Q: What does G0W0 from r2SCAN, with the vacuum from r2SCAN give for beta-Zn2V2O7(1 1 0) surface (C2/m)?
A: The IP (G0W0) is 8.44 eV and the EA (G0W0) is 4.78 eV.